Simulation summary

crystal & symmetry & system & method & remark & result \\
\hline
cubic nickel monoaluminide & Pm-3m, no. 221 & Ni lattice sites left vacant at random, concentration 6% on the nickel sublattice, 2.8 per 100 sites overall & DFT (PBEsol) & - & typical Ni–Ni NN distance 2.82 angstrom; typical shortest Ni–Al distance for each Ni atom 2.46 angstrom; typical Al–Al NN distance 2.83 angstrom \\
reaction Ru(C$_2$H$_4$)(CO)$_4$(g) + e⁻ → Ru(CO)$_4$⁺(g) + C$_2$H$_4$(g) + 2e⁻ & - & - & B2GP-PLYP-D3(BJ)//ωB97X-D3(BJ) & not checked against measurements & E$_{th}$ (thermochemical, 0 K) 9.04 eV \\
cubic platinum dialuminide & Fm-3m, no. 225 & Pt-on-Al antisite defect (Pt$_{Al}$) & r²SCAN + defect scattering theory & not checked against measurements; spin-orbit coupling would change it & specific residual resistivity (dilute limit) 7.64 μΩ cm per at.% \\
β-silicon nitride & P6$_3$/m, no. 176 & C–vacancy defect pair (C$_{N}$–V$_{N}$), Q = 0 e, one N site with CN = 3, d(N–Si) = 1.73 Å, the other with CN = 3, d(N–Si) = 1.73–1.74 Å & DFT (r2SCAN) & - & 3-atom average of the N net atomic charge (Bader) at 3.6 Å from the defect center -2.30 e; Bader charge on a single N atom at 3.7 Å from the defect centre -2.30 e; 2-atom average of the N net atomic charge (Bader) at 4.1 Å from the defect center -2.31 e \\
breaking of the Si-N bond by OH⁻(aq) in SiN_x modeled as the cluster Si(NH$_2$)(OH)$_2$-NHSiH$_3$ & - & microsolvated by 3 extra waters, 1 mol/L etchant, associative route & DLPNO-CCSD(T)/CBS//B3LYP-D4 plus ωB97M-V/SMD solvation & this method missed its lab check; in ωB97M-V/SMD it lies below a neighboring minimum, so is no barrier from that side & ΔG(TS4) vs. separated reactants (H transfer, 25 °C) 43.7 kJ mol⁻¹; Gibbs energy of the fifth transition state relative to the separated reactants (Si-N breaks and H transfer, 25 °C) 45.4 kJ/mol \\
AlSb & F-43m & Sn on Al's site, charge +1, no free-carrier scattering, 1e20 defects/cm³ & PBEsol (partly with r²SCAN force constants) + T-matrix and Boltzmann transport & the same calculation in r2SCAN missed its lab check on dopants that give free carriers; the defect's scattering is probably a little low & κ$_L$ at 200 K 34.0 W/(m K); κ$_L$ at 400 K 18.5 W/(m K); κ$_L$ at 600 K 12.5 W/(m K) \\
gas-phase dissociative ionization e⁻ + PtMe3(OH) → PtMe3⁺ + OH + 2 e⁻ & - & - & PBE0-D3(BJ)//ωB97X-D3(BJ) & not checked against measurements & E$_{th}$ (thermochemical, 0 K) 9.49 eV \\
CH$_3$CHNHCH$_3$ adsorbed on the Ru (10-15) facet & - & - & RPBE//rev-vdW-DF2 & the same calculation in rev-vdW-DF2 missed its lab check & formation energy relative to CH$_4$(g), NH$_3$(g) and H$_2$(g) 2.39 eV \\
Si• with Ge, O and Si back bonds near the interface of HfO$_2$/SiO$_2$ on Si$_{0.5}$Ge$_{0.5}$(001) coherently strained to Si & - & 0.4 Å into the Si0.5Ge0.5 from interface 4, the lower (001) face of Si0.5Ge0.5 against SiO2, total charge +1, reaction: Si-H + H on an anion → bare Si + H2 & r²SCAN + harmonic transition-state theory & one path at one site in one model; only H's modes are counted; no tunnelling; the same calculation in HSE06 missed its lab check & reverse H/D kinetic isotope effect at 125 °C 3.0; reverse H/D kinetic isotope effect at 400 °C 2.4 \\
amorphous HfO2 with 6.7 OH per nm² & - & reaction C4H7O2* + H* → nPrCOOH at a full inhibitor layer of butanoic acid (bound by nPrCOOH + OH* → C4H7O2* + H2O; 5.0 per nm²), 1.19 nm² cell & transition-state theory on rev-vdW-DF2//r²SCAN+rVV10 & r2SCAN+rVV10 missed its lab check on layers' densities and losses; one patch of a glass that a learned potential made & Arrhenius activation energy E$_a$,f of the forward step, T = 250 °C 1.33 eV; decadic logarithm of the rate constant for the forward step in s⁻¹ at 250 °C 0.6; log10 of the reverse rate constant in s⁻¹ at 250 °C 12.6; −k$_B$ d ln k$_{des}$/d(1/T) of the gaseous product at 250 °C 0.88 eV; log10 of the rate coefficient for desorption of the gaseous product in s⁻¹ at 250 °C 10.0 \\
[YF$_4$(H$_2$O)$_3$]⁻ anion in water & - & distorted capped trigonal prismatic, singlet & ωB97M-V/SMD//B3LYP-D4 with no outer waters & - & HOMO energy -11.405 eV; lowest unoccupied MO energy (orbital may be spatially diffuse) 0.666 eV; ΔE$_{solv}$ (continuum model) -357.9 kJ mol⁻¹; dipole moment μ about the centre of mass 10.27 D \\
breaking of the Si-Ge bond in a cluster model of SiGe, SiH$_2$F-GeH$_3$, on reaction with HF in the aqueous phase & - & microsolvated by 3 extra waters, 1 mol/L etchant, associative route & PBE0-D3(BJ)/SMD//B3LYP-D4 & this method missed its lab check; the change with temperature is unreliable; ωB97M-V's barriers for Ge and SiGe are far above those from measured etch rates & log10 of the reaction rate per bond in 1/s from the Eyring equation at 80 °C with 1 M etchant 1.0 \\
amorphous SiO$_2$ surface with an OH density of 4.1 nm⁻² & - & etch step (*O)2SiF(OH) + HF(g) → (*O)2SiF2 + H2O(g) (HF replacing OH), Si site with initial d(Si–F) = 1.59 Å and d(Si–O) = 1.59, 1.61, 1.63 Å, 1.45 nm² supercell & ωB97M-V//r²SCAN+rVV10 with a CCSD(T) cluster correction & r2SCAN+rVV10 missed its lab check on barriers; one patch of a glass that a learned potential made; one site of one small amorphous model; the reference surface relaxed to a lower form; the surface is metastable, as it has a lower form & ΔE‡ relative to the adsorbed state 1.10 eV; E$_{TS}$ relative to the separated reactants 0.65 eV; reverse activation barrier relative to an intermediate 1.23 eV \\
H2O adsorbed on TiN(111), with a full layer of NH in the places of the next N & - & coverage 1.08 per nm², intact & vdW-DF2 & not checked against measurements; an idealized termination & E$_{ads}$ (negative for stable adsorption) -0.24 eV \\
freestanding (001)-oriented film of GeO$_2$ in the α-PbO$_2$ structure (Pbcn, 8 cation layers thick) & - & clean slab, indexed to a 4.3 × 5.3 × 4.8 Å bulk cell & r²SCAN+rVV10 & not checked against measurements & surface formation energy (mean of both faces) 1.87 J/m2; relative energy with respect to the bulk rutile phase (P42/mnm) 434.7 meV per cation; E$_{rel}$ of the parent bulk (ref. bulk rutile, P42/mnm) 99.7 meV per cation; vacuum-level difference ΔE$_{vac}$ between the two sides (absolute value) 0.00 eV \\
zincite (zinc(II) oxide) & - & Cu on the Zn site (Cu$_{Zn}$) & hybrid DFT (HSE06) & this method missed its lab check & highest stable charge state 1 e; q$_{min}$ (lowest stable charge state) 0.00 e \\